DFT results

At the PBEsol level, a neutral iridium-on-magnesium antisite defect (Ir<sub>Mg</sub>) (next to 3 Ir and 5 Rh) in rhombohedral Rh<sub>3</sub>IrMg<sub>4</sub> (space group No. 166) (32-atom cell, from the pure elements) shows a formation energy of 0.60 eV.

At the BLYP level, the neutral silver vacancy (V<sub>Ag</sub>) (4-fold site) in tetragonal InZn<sub>4</sub>Ag<sub>3</sub>La<sub>2</sub> (space group No. 115) (30-atom cell, from the pure elements) (remark: doubtful: it includes the strain energy of another functional's geometry) shows a formation energy of 0.67 eV.

According to HSE06, a neutral antimony-on-copper antisite defect (Sb<sub>Cu</sub>) (site 1 of 2) in orthorhombic Cu<sub>2</sub>Pd<sub>5</sub>Sb (space group No. 69) (32-atom cell, from the pure elements) (remark: doubtful: it includes the strain energy of another functional's geometry) has a formation energy of -1.15 eV.

At the LDA level, a neutral hydrogen interstitial defect (H<sub>i</sub>) in rutile-type zirconia (24-atom cell, O-rich) (remark: doubtful: it includes the strain energy of another functional's geometry) shows a formation energy of 1.26 eV.

At the HSE06 level, a neutral Cd vacancy (site 4 of 4) in Cd4Zn2S5Se (space group P3m1) (36-atom cell, from the pure elements) (remark: doubtful: it includes the strain energy of another functional's geometry) shows a formation energy of 4.86 eV.

At the rev-vdW-DF2 level, a neutral As vacancy (next to 3 Mo) in WMoAs2Br2 (space group P3m1) (24-atom cell, from the pure elements) (remark: doubtful) shows a formation energy of 2.61 eV.

At the PBEsol+D3(BJ) level, a neutral In vacancy (site 4 of 5) in In5AlAs6 (space group Pm) (24-atom cell, from the pure elements) (remark: doubtful: it includes the strain energy of another functional's geometry) shows a formation energy of 3.54 eV.

According to r²SCAN, the neutral silicon vacancy (V<sub>Si</sub>) (site 4 of 7) in orthorhombic ordered Ge<sub>0.5625</sub>Si<sub>0.4375</sub> (space group No. 25) (32-atom cell, Ge-rich) has a formation energy of 3.11 eV.

At the BEEF-vdW level, a neutral Ag vacancy in Co2AgCu (space group I4/mmm) (36-atom cell, from the pure elements) (remark: doubtful: it includes the strain energy of another functional's geometry) shows a formation energy of 0.37 eV.

At the BEEF-vdW level, a neutral Ir vacancy in HfZrIr4Zn2 (space group P4/mmm) (32-atom cell, from the pure elements) (remark: doubtful: it includes the strain energy of another functional's geometry) shows a formation energy of 1.50 eV.

According to HSE06, a neutral scandium-on-germanium antisite defect (Sc<sub>Ge</sub>) in hexagonal InSc<sub>4</sub>GeC<sub>2</sub> (space group No. 187) (32-atom cell, from the pure elements) (remark: doubtful: it includes the strain energy of another functional's geometry) has a formation energy of 1.98 eV.

According to vdW-DF, a neutral native tantalum interstitial (Ta<sub>i</sub>) in trigonal Mo<sub>3</sub>W<sub>2</sub>Ta<sub>2</sub>P<sub>7</sub> (space group No. 156) (56-atom cell, from the pure elements) (remark: doubtful: it includes the strain energy of another functional's geometry) has a formation energy of 8.17 eV.